Zn4HgS2Te3 (space group Cm, monoclinic), antimony substitutional on zinc (site 1 of 4), 1 out of 12 by DFT-r2SCAN -> total spin magnetic moment of the cell 1 μ_B, maximum site-projected spin moment 0.271 μ_B
Cr3GeC (space group Cmcm), Ga substituting for Ge, 1 in 6 by HSEsol (remark: doubtful) -> total spin magnetic moment of the cell 22.21 μ_B
BaLiBO3 (space group P21/c, monoclinic), germanium substitutional on boron, 1 out of 8 by r2SCAN+rVV10 -> total spin magnetic moment of the cell 1 μ_B, maximum site-projected spin moment 0.128 μ_B
Na3TeH (space group Pm-3m, cubic), bismuth substitutional on tellurium, 1 out of 8 by r2SCAN+rVV10 -> total spin magnetic moment of the cell 1 μ_B, maximum site-projected spin moment 0.490 μ_B
ramsdellite-type TiO2, antimony substitutional on titanium, doped with 6.25% antimony by DFT-r2SCAN -> total spin magnetic moment of the cell 1 μ_B, maximum site-projected spin moment 0.203 μ_B
GaBaBO3F2 (space group P63/m, hexagonal), sodium substitutional on barium, 1 out of 6 by BLYP -> total spin magnetic moment of the cell 0.999 μ_B, maximum site-projected spin moment 0.094 μ_B
rhombohedral BaTiO3 (space group R3m), Si substituting for O, 1 in 21 by DFT-r2SCAN -> total spin magnetic moment of the cell 2 μ_B, maximum site-projected spin moment 0.704 μ_B
InLi2RbCl6 (space group R-3, rhombohedral), neutral hydrogen interstitial, periodic cell with 30 atoms by r2SCAN+D3(BJ)-ATM -> total spin magnetic moment of the cell 1 μ_B, maximum site-projected spin moment 0.316 μ_B
Al2GaIn4As7 (space group R3m, rhombohedral), neutral indium vacancy (site 3 of 4), periodic cell with 42 atoms by r2SCAN+D4 (remark: doubtful: the moment doesn't fit the electron count, so bands are partly filled on this k-mesh) -> total spin magnetic moment of the cell 0.555 μ_B, maximum site-projected spin moment 0.117 μ_B
TiZr2Pb3O9 (space group Cm, monoclinic), silver substitutional on lead (7-fold site), 1 out of 9 by DFT-r2SCAN -> total spin magnetic moment of the cell 1 μ_B, maximum site-projected spin moment 0.323 μ_B
Ga3Se2S (space group P3m1, trigonal), phosphorus substitutional on selenium (site 4 of 4), 1 out of 12 by DD-RSH-CAM (remark: doubtful) -> total spin magnetic moment of the cell 1 μ_B
B7P2As3Sb2 (space group R3m, rhombohedral), nickel substitutional on boron (next to 1 As and 3 P), 1 out of 28 by DFT (LDA) (remark: doubtful) -> total spin magnetic moment of the cell 0.000 μ_B, maximum site-projected spin moment 0.000 μ_B
AlCuRu (space group F-43m, cubic), rhodium substitutional on ruthenium, 1 out of 8 by DFT-HSE06 (remark: doubtful) -> total spin magnetic moment of the cell 0.251 μ_B, maximum site-projected spin moment 0.237 μ_B
CrInO2 (space group R-3m, rhombohedral), cobalt substitutional on chromium, 1 out of 7 by r2SCAN+rVV10 (remark: doubtful: the moment doesn't fit the electron count, so bands are partly filled on this k-mesh) -> total spin magnetic moment of the cell 21.53 μ_B, maximum site-projected spin moment 2.962 μ_B
Ag2BC11F10 (space group Cm, monoclinic), well-separated dopants by HLE16 -> total spin magnetic moment of the cell 2 μ_B, maximum site-projected spin moment 0.242 μ_B
VAgK2Se4 (space group Fddd, orthorhombic), chlorine substitutional on selenium, 1 out of 16 by DFT-PBEsol (remark: doubtful: it relaxed to a cell whose proportions differ from the given one's by over 8%) -> total spin magnetic moment of the cell 1 μ_B, maximum site-projected spin moment 0.894 μ_B
InGeO3 (space group P-31m, trigonal), aluminum substitutional on germanium, 1 out of 6 by mBJ -> total spin magnetic moment of the cell 1 μ_B, maximum site-projected spin moment 0.312 μ_B
Fr2PtCl6 (space group Fm-3m), S substituting for Cl, 1 in 24 by DFT-PBEsol (remark: doubtful: the cell isn't fully relaxed) -> total spin magnetic moment of the cell 1 μ_B, maximum site-projected spin moment 0.462 μ_B
TlKCl2 (space group R-3m, rhombohedral), neutral potassium vacancy, periodic cell with 28 atoms by mBEEF -> total spin magnetic moment of the cell 0.999 μ_B, maximum site-projected spin moment 0.061 μ_B
Ga7N2P5 (space group I-4m2, tetragonal), cadmium substitutional on gallium (site 4 of 4), doped with 14.3% cadmium by DFT-HSE06 (remark: doubtful) -> total spin magnetic moment of the cell 0.000 μ_B, maximum site-projected spin moment 0.000 μ_B
Zr3GeO8 (space group I-42m, tetragonal), beryllium substitutional on germanium, 1 out of 4 by DFT-PBEsol -> total spin magnetic moment of the cell 0.000 μ_B, maximum site-projected spin moment 0.336 μ_B
Ac2CoSnO6 (space group C2/m), Cu substituting for Co, 1 in 4 by DFT-PBEsol (remark: not the ground state) -> total spin magnetic moment of the cell 10 μ_B, maximum site-projected spin moment 2.578 μ_B
AlIrTaLi (space group F-43m, cubic), neutral iridium vacancy, periodic cell with 32 atoms by mTASK -> total spin magnetic moment of the cell 1 μ_B, maximum site-projected spin moment 0.148 μ_B
PdCs2Sb2 (space group C2/c, monoclinic), gold substitutional on palladium, 1 out of 6 by DFT-PBEsol (remark: doubtful) -> total spin magnetic moment of the cell 0.236 μ_B, maximum site-projected spin moment 0.015 μ_B
AlVSc2O6 (space group R3, rhombohedral), germanium substitutional on aluminum, 1 out of 4 by DFT-r2SCAN -> total spin magnetic moment of the cell 9 μ_B, maximum site-projected spin moment 1.857 μ_B
La2MgSiO6 (space group I4/m, tetragonal), gold substitutional on magnesium, 1 out of 4 by MGGAC -> total spin magnetic moment of the cell 1.01 μ_B, maximum site-projected spin moment 0.586 μ_B
Cu2Ba3Rb2Sb2S10 (space group P-1, triclinic), arsenic substitutional on sulfur (next to 1 Sb), 1 out of 20 by DFT (LDA) (remark: doubtful) -> total spin magnetic moment of the cell 0.333 μ_B, maximum site-projected spin moment 0.161 μ_B
Bi6O3GeS5 (space group Cm, monoclinic), well-separated dopants by BEEF-vdW (remark: doubtful) -> total spin magnetic moment of the cell 1.996 μ_B
MgLiBN2 (space group I-4m2, tetragonal), neutral magnesium vacancy, periodic cell with 45 atoms by r2SCAN+rVV10 -> total spin magnetic moment of the cell 2 μ_B, maximum site-projected spin moment 0.203 μ_B
Ca3TeO6 (space group P21/c), Ag substituting for Ca (6-fold site), 1 in 12 by optPBE-vdW -> total spin magnetic moment of the cell 1.001 μ_B, maximum site-projected spin moment 0.398 μ_B
KTaO3 (space group Pm-3m), Li substituting for Ta, 1 in 8 by DFT-r2SCAN -> total spin magnetic moment of the cell 4 μ_B, maximum site-projected spin moment 0.450 μ_B
NbAlO4 (space group C2/c, monoclinic), neutral hydrogen interstitial, periodic cell with 24 atoms by MS1 -> total spin magnetic moment of the cell 1 μ_B, maximum site-projected spin moment 0.731 μ_B